{"compound": "Sn_2/AlN(10-10) (clean surface)", "system": "lowest-energy geometry found, no chemical reaction with the support", "method": "r²SCAN+rVV10", "remark": "this method missed its lab check", "cluster binding energy per atom vs. separated adatoms on the surface (positive = bound) [eV]": 0.31, "detachment energy of one atom to an isolated adatom [eV]": 0.61, "binding energy per atom relative to free atoms (positive = bound) [eV]": 3.15}
{"compound": "H_i in low-density a-InGaZnO₄ (ρ = 5.24 g/cm³)", "method": "DD-PBE0", "remark": "a learned potential made the glass; not checked against measurements; some of its traps are shallow in r2SCAN, and may ionise in a larger cell", "standard deviation across sites of the energy of a hydroxyl next to two trapped electrons relative to the hydride in charge state -1 [eV]": 0.41}
{"compound": "substitutional Cl at the Ir site 3.5 Å below the Si-terminated IrSi(011) surface", "system": "indexed with b < a < c, Cl off-site after relaxation", "method": "BEEF-vdW on rescaled rev-vdW-DF2 geometries", "remark": "the same calculation in rev-vdW-DF2 missed its lab check on pure metals; a whole plane shifted sideways, so it may depend on the slab's size", "substitution energy of Cl for Ir (Cl referenced to gas-phase HCl minus ½ H₂, Ir to solid Ir) [eV]": 3.94}
{"compound": "a-ZrO₂", "system": "reaction Zr-O + H2O → Zr-OH + H-O of one molecule with one Zr-O bond, at a typical 2.05 Å bond making Zr–O–Zr angles of 98° and 140°, target Zr bonded to 7 O, leaving O to 3 Zr", "method": "r²SCAN+rVV10", "remark": "a learned potential made the glass", "calculated supercell bandgap at the Γ point prior to insertion of the molecule [eV]": 4.07, "calculated Γ-point band gap of the supercell in the pre-reaction complex [eV]": 4.03}
{"compound": "pristine α-Al₂O₃(0001)", "system": "surface Al atom (bonded to 3 O, and to P of the adsorbate; 0.3 Å above the adsorbate-free surface's top heavy atom) beside intact adsorbed PH3, adsorption density 0.73 nm⁻²", "method": "PBEsol ΔSCF on r²SCAN+rVV10 geometries", "remark": "its lab check passed, but had no case like this; its calibration, in a metal, may not carry over", "EB(Al 2p3/2) (adsorbate-free surface E_vac = 0, calibrated to one experimental line) [eV]": 78.36}
{"compound": "amorphous Si₃N₄ surface with 4.3 NH₂ nm⁻² and 4.3 NH nm⁻²", "system": "reaction [C5HF6O2]* + MoO2Cl2 → Cl* + [C5HF6O2]MoO2Cl at a full inhibitor layer of hexafluoroacetylacetone (enol) (bound by Hhfac + NH2* → C5HO2F6* + NH3; 1.7 per nm²), less one molecule per cell,, surface cell area 1.16 nm²", "method": "r²SCAN+rVV10", "remark": "not checked against measurements; its edge-sharing tetrahedra may be unusually reactive; one patch of a glass that a learned potential made; the slab has a lower form", "ETS relative to the separated reactants [eV]": 1.27, "energy barrier with respect to the adsorbed state [eV]": 2.48, "ΔE_rxn (separated reactants → adsorbed products) [eV]": -0.36, "ΔE_rxn (separated reactants → separated products) [eV]": 0.48}
{"compound": "free-standing HfO₂ slab (parent phase: tetragonal P42/nmc, orientation: (110), cation layers: 6)", "system": "lattice allowed to relax in the film plane, symmetry kept fixed, areas evaluated as cut, nothing adsorbed, axes of the 3.6 × 3.6 × 5.2 Å cell", "method": "one-shot HSE06 on r²SCAN+rVV10 orbitals and geometries", "remark": "not checked against measurements; keeps its phase only while its symmetry is held", "surface formation energy (mean of both faces) [J m⁻²]": 1.8, "energy measured from that of the bulk P21/c monoclinic structure [meV per cation]": 636.7}
{"compound": "step in which adsorbed IrF₆ and adsorbed B react to give adsorbed IrF₅ and adsorbed BF on Ir(111)", "method": "r²SCAN+rVV10//rev-vdW-DF2", "remark": "the same calculation in rev-vdW-DF2 missed its lab check; the saddle is only one stage's, and another may be higher; DFT didn't follow the whole path", "E_act vs. separately adsorbed reactants [eV]": 0.55}
{"compound": "α-cristobalite SiO2(101) with 4.9 single silanols per nm²", "system": "surface Si atom (bonded to 4 O, and to N of the adsorbate; 1.2 Å below the adsorbate-free surface's top heavy atom) beside the adsorbed product of the step O-Hf(NEtMe)3* + N2H4 → O-Hf(NEtMe)2(NHNH2)* + HNEtMe (earlier: Hf(NEtMe)4 binds at O-H and loses NEtMe as HNEtMe), coverage 0.61 per nm²", "method": "r²SCAN+rVV10", "remark": "the product may have lower forms", "Si-O bond length (min) [Å]": 1.63, "distance from Si to its farthest bonded O neighbor [Å]": 1.69, "Si(surface)-N(adsorbate) bond distance [Å]": 2.10}
{"compound": "atomic chlorine incorporated interstitially just below the (111)-oriented Cu surface", "system": "2.0 Cl atoms/nm², lowest-energy site 2.15–4.3 Å below the surface", "method": "r²SCAN+rVV10 on rescaled rev-vdW-DF2 geometries", "remark": "the same calculation in rev-vdW-DF2 missed its lab check on pure metals; a whole plane shifted sideways, so it may depend on the slab's size; metastable, as a structure with a displaced host atom lies lower", "ΔE_abs(Cl) vs. HCl(g) − ½ H₂(g) (< 0 exothermic) [eV]": 4.07, "energy relative to adsorbed Cl [eV]": 5.41}
{"compound": "H-transfer step from adsorbed NH₂ to the Mo(110) surface, NH₂* → NH* + H*", "method": "r²SCAN+rVV10//rev-vdW-DF2", "remark": "the same calculation in rev-vdW-DF2 missed its lab check", "Ea from the adsorbed reactant [eV]": 0.50}
{"compound": "reaction Ta(N(CH3)2)N* → TaN* + N(CH3)2* on N-terminated ε-TaN(10-11)", "method": "rev-vdW-DF2", "remark": "this method missed its lab check", "Ea from the adsorbed reactant [eV]": 0.75}
{"compound": "Pd₂Si", "space_group": "P-62m", "system": "free-standing 0.9 nm thick (0001) film, 5-atomic-layer slab, Pd/Si-terminated on both sides with an as-cut spacing of 1.75 Å to the next Pd/Si layer, transport along [11-20] at 300 K", "method": "PBEsol + non-self-consistent spin-orbit coupling on rescaled r²SCAN geometries", "remark": "not checked against measurements", "conductance per unit width in the ballistic limit (Fermi energy shifted by -0.2 eV) [G₀/nm]": 4.45, "conductance per unit width in the ballistic limit (Fermi energy shifted by -0.1 eV) [G₀/nm]": 3.39, "conductance per unit width in the ballistic limit (Fermi energy shifted by +0.1 eV) [G₀/nm]": 4.24, "conductance per unit width in the ballistic limit (Fermi energy shifted by +0.2 eV) [G₀/nm]": 4.28}
{"compound": "aqueous [B(C4H4O6)(OH)2]⁻", "system": "tetrahedral, singlet, ligand bound by 1 alcohol O and 1 carboxyl O, protonated at alcohol O and carboxyl O; ligand, in any protonation state: L-tartrate", "method": "B3LYP-D4/C-PCM with 12 explicit outer waters", "mean bond length from B to the ligand's alcohol O [Å]": 1.484, "mean coordination bond length ⟨B–O(carboxyl)⟩ [Å]": 1.547, "B–O(H) bond length (avg.) [Å]": 1.442, "number of solute–outer water hydrogen bonds with the solute as donor": 3, "number of hydrogen bonds accepted from outer-sphere water molecules": 7}
{"compound": "electron-impact fragmentation of C₂F₃Cl gas into the positive ion CFCl⁺ and the negative ion CF₂⁻", "system": "parent molecule: chlorotrifluoroethylene", "method": "ωB97M-V//ωB97X-D3(BJ)", "remark": "not checked against measurements", "reaction threshold energy from thermochemistry at 0 K [eV]": 13.40}
{"compound": "SiO₂/Si(001) (model 2)", "system": "Si atom (bonded to 1 H at 1.50 Å, 2 O at 1.64 Å and 1 Si at 2.28 Å; bonded to the added H; 0.4 Å into the amorphous SiO2 from the interface) at interstitial H (charge 0; spin moment 1 μB; 0.1 Å into the Si from the interface) in a stack", "method": "r²SCAN ΔSCF on HSE06 geometries", "remark": "atoms' shifts narrowly missed their lab check; one small model of the interface; the mean of any spin-split line; the frozen core made Si's shifts 12% too large in test molecules", "Si 2p core-level shift relative to the same atom in the defect-free structure [eV]": -0.07}
{"compound": "CCHCH(O)CHCCC/Ru(10-11)", "method": "optB88-vdW//rev-vdW-DF2", "remark": "the same calculation in rev-vdW-DF2 missed its lab check", "E_form (ref. CH₄(g), H₂O(g), H₂(g)) [eV]": 7.09}
{"compound": "neutral V atom interacting with a neutral Sr atom in vacuum", "system": "lowest-energy electronic solution found", "method": "scalar-relativistic r²SCAN", "energy gap between the two lowest electronic configurations found at 2.6 Å [eV]": 0.30}
{"compound": "wurtzite GaN", "space_group": "P6₃mc", "system": "point defect Se_N, q = +1, defect density 1×10²⁰ cm⁻³, without phonon-carrier scattering", "method": "PBEsol (partly with r²SCAN force constants) + T-matrix and Boltzmann transport", "remark": "the same calculation in r2SCAN missed its lab check on dopants that give free carriers", "mean rate of pure mass-difference scattering of phonons by defects at 1 THz [ns⁻¹]": 0.044, "mean rate of pure mass-difference scattering of phonons by defects at 1.5 THz [ns⁻¹]": 0.24, "mean rate of pure mass-difference scattering of phonons by defects at 2 THz [ns⁻¹]": 0.84, "mean rate of pure mass-difference scattering of phonons by defects at 3 THz [ns⁻¹]": 6.4, "mean rate of pure mass-difference scattering of phonons by defects at 4 THz [ns⁻¹]": 31, "mean rate of pure mass-difference scattering of phonons by defects at 6 THz [ns⁻¹]": 12}
{"compound": "wurtzite AlN doped with Si (12.5% of cation sites), charge-compensated by cation vacancies (4.17% of cation sites)", "system": "zero stress, one Al₄₀Si₆N₄₈ special quasirandom structure (SQS)", "method": "GGA-PBEsol", "remark": "not checked against measurements", "cell parameter a [Å]": 3.097, "unit-cell dimension along the c axis [Å]": 4.955}
{"compound": "reaction Me-amd* → CH3NC(CH3)NCH2* + H* on Al-terminated RuAl(100)", "system": "Me-amd: N,N'-dimethylacetamidinate", "method": "harmonic transition-state theory on r²SCAN+rVV10//rev-vdW-DF2", "remark": "the same calculation in rev-vdW-DF2 missed its lab check on barriers", "lg(k_fwd/s⁻¹) at 200 °C": -3.6, "lg(k_fwd/s⁻¹) at 300 °C": -0.9, "lg(k_fwd/s⁻¹) at 400 °C": 1.1, "300 °C reverse rate constant per site at unit coverages, log10(k/s⁻¹)": 4.6}
{"compound": "the gas-phase dissociative ionization e⁻ + RuH(CO)3 → RuH(CO)2⁺ + CO + 2 e⁻", "method": "r²SCAN-D4//ωB97X-D3(BJ)", "remark": "not checked against measurements", "reaction threshold energy from thermochemistry at 0 K [eV]": 9.28}
{"compound": "defect complex of an oxygen vacancy and an added chlorine atom near the a-Al₂O₃/a-InGaZnO₄ heterointerface", "system": "depth in a-InGaZnO₄ = 1.5 Å, relative to interface 1", "method": "HISS", "remark": "one site in one model; shallow levels aren't counted", "only stable charge state within the gap of amorphous InGaZnO₄ [e]": 1}
{"compound": "gas-phase reaction PtCl2(tmeda) → PtCl(tmeda) + Cl", "system": "tmeda: tetramethylethylenediamine", "method": "ωB97M-V//PBE0-D3(BJ)", "remark": "not checked against measurements", "BDE at 298 K [kJ/mol]": 391.6, "reaction Gibbs energy, ΔrG, at T = 298 K and p = 1 bar [kJ/mol]": 344, "reaction Gibbs energy, ΔrG, at T = 500 K and p = 1 bar [kJ/mol]": 312, "reaction Gibbs energy, ΔrG, at T = 700 K and p = 1 bar [kJ/mol]": 280}
{"compound": "the reaction NO* → N* + O* on Co/Si-terminated CoSi2(110)", "method": "rev-vdW-DF2", "remark": "this method missed its lab check", "Ea from the adsorbed reactant [eV]": 0.26}
{"compound": "neutral Co atom interacting with a neutral Pd atom in vacuum", "system": "for the lowest-energy unrestricted determinant found", "method": "scalar-relativistic CCSD(T)", "remark": "unlike r2SCAN's", "net unpaired electron count at an internuclear distance of 1.4 Å": 1}
{"compound": "periclase (MgO)", "system": "(B_Mg–Ti_Mg) defect complex, charge +2, C1 but nearly Cs symmetry, local vibrational mode: the 3rd highest of 4, mostly of atoms other than the defect's B", "method": "r²SCAN", "remark": "its lab check passed, but had no case like this", "harmonic frequency ω [cm⁻¹]": 862, "ω_harm (defect B: ¹¹B → ¹⁰B) [cm⁻¹]": 864}
{"compound": "the gas-phase reaction Mo(PhMe)2 → Mo(PhMe) + PhMe", "method": "r²SCAN-D4//PBE0-D3(BJ)", "remark": "not checked against measurements", "molar enthalpy of reaction at 298 K [kJ/mol]": 354.2}
{"compound": "C54 TiSi₂ with Al substituted on Ti sites at the (011) twin boundary", "system": "most stable site, one solute atom per 1.13 nm², with a the shortest axis and c the longest", "method": "r²SCAN", "nearest Si neighbor distance of the Al solute [Å]": 2.70, "nearest Ti neighbor distance of the Al solute [Å]": 2.99, "Al solute charge from Bader analysis [e]": 1.64, "Voronoi polyhedral volume of the Al solute atom [Å^3]": 16.1}
{"compound": "gaseous GeClBr", "system": "name: bromochlorogermylene", "method": "ωB97X-D3(BJ)", "zero-point energy EZP [eV]": 0.053}
{"compound": "ZrO₂, tetragonal, S.G. P42/nmc, cation sites 12.5% Lu and 12.5% Ta", "system": "zero stress, one Zr₂₄Lu₄Ta₄O₆₄ special quasirandom structure (SQS)", "method": "r²SCAN", "remark": "the same calculation in r2SCAN+rVV10 missed its lab check", "average clamped static dielectric constant": 39.6, "lowest eigenvalue of the clamped static dielectric tensor": 22.0, "intermediate principal value of the clamped static dielectric tensor": 47.6, "maximum principal static dielectric constant, strain-clamped": 49.3}
{"compound": "zincblende GaAs", "space_group": "F-43m", "system": "point defect Bᵢ, q = +1", "method": "r²SCAN", "dNN(B–Ga) [Å]": 1.95, "k_stretch(B–Ga) for the nearest Ga [eV/Å²]": 15.0, "shortest B–As distance around B (×3) [Å]": 2.13, "B–As bond-stretching stiffness for each of the 3 As atoms closest to B [eV/Å²]": 5.6}